Calculated properties

crystal  space group  theory  result
potassium arsenide  #194  r2SCAN+rVV10 and r2SCAN  electron Frohlich coupling 0.883; electron polaron binding 14 meV; electron polaron mass 0.17 m_e; mean longitudinal polar phonon 15 meV
AgGaP2S6  C2  r2SCAN+rVV10 and r2SCAN  electron Frohlich coupling 0.967; electron polaron binding 27 meV; electron polaron mass 0.45 m_e; hole Frohlich coupling 1.59; hole polaron binding 44 meV; hole polaron mass 1.3 m_e